DFT results

We ran r2SCAN on a sheet of Hf4S3Te3Se2 (remark: doubtful: it includes the strain energy of another functional's geometry) and found that its enthalpy of mixing from the two-dimensional end members Hf4S3Se5 and Hf4S3Te5 of the same structure type is 3.976 meV per atom.